Crystal; Space group; Case; Theory; Remark; Result; experiment
IrSi (100); Pnma, No. 62; MnP-type structure, axes b < a < c, 16.6 Å slab, with a stepped cut in a cell of 6.50 × 7.06 Å at 63°; DFT (r2SCAN); -; "work function (the lower of its 2 distinct values) 4.66 eV; work function (the higher of its 2 distinct values) 5.09 eV"; -
Co; P63/mmc; (6-1-50) surface, unreconstructed, terrace ending in a close pair of planes, vicinal to (10-10), lowest-energy edge termination in PBEsol, whose least coordinated atom is Co with 7 neighbours; LDA on rescaled PBEsol geometries; not checked against measurements; work function 5.00 eV; Co (phase not stated): work function 5 eV (clean surface in vacuum)
Ir; Fm-3m, No. 225; (5 3 -1)-oriented surface, unreconstructed, vicinal to (110); RPBE on rescaled PBEsol geometries; not checked against measurements; work function 4.87 eV; -
Ni (112); Fm-3m, No. 225; unreconstructed, vicinal to (111); RPBE on rescaled PBEsol geometries; not checked against measurements; work function 4.55 eV; Ni (Fm-3m): work function 5.04 eV
bare cubic TaN(100), distorted; -; in the lower form that is left once adsorbed SiF2 is removed; r²SCAN+rVV10; "the thin slab distorts; the surface is metastable, as it has a lower form"; work function 4.13 eV; -
MoP (10-11); P-6m2, No. 187; WC-type structure, 16.8 Å slab, relaxed in the 1×1 cell, cut between atomic planes 1.75 Å apart, with Mo outermost on one side and P on the other; DFT (r2SCAN); r2SCAN probably overstates the clean faces' magnetism; "work function (on the side cut with Mo outermost) 5.20 eV; work function (on the side cut with P outermost) 4.92 eV"; -
Pt2Si; I4/mmm; (001) surface, 17.9 Å slab, with a stepped cut in a cell of 5.58 × 5.58 Å; DFT (r2SCAN); -; work function 4.99 eV; Pt2Si (I4/mmm): work function 5.6 eV
TiN (332); Fm-3m, No. 225; unreconstructed, vicinal to Ti-ended (111), second lowest-energy edge termination in PBEsol at midway chemical potentials, whose least coordinated atom is Ti with 2 neighbours, with 0.33 fewer N atoms per period than the crystal and its terraces would have; r²SCAN+rVV10 on rescaled PBEsol geometries; "not checked against measurements; run without spin, though a magnetic state lies lower"; work function 4.37 eV; TiN (Fm-3m): work function 4.7 eV